Computed values

Compound, Symmetry, System, Theory, Remark, Energy of substitution [eV]
ordered SnS1.5Te0.5, #46, "N(S) (site 1 of 2), 1 in 12", PBE+D3, doubtful: it includes the strain energy of another functional's geometry, 2.23
rutile GeO2, -, "Sb(Ge), 1 in 8", optB88-vdW, doubtful: it includes the strain energy of another functional's geometry, 2.22
YSc3O6, #146, "Sn(Sc) (site 1 of 3), 1 in 12", DFT (PBEsol), -, 6.55
Au5Sn, #155, "Al(Sn), 1 in 4", DFT (PBE), doubtful: it includes the strain energy of another functional's geometry, -0.57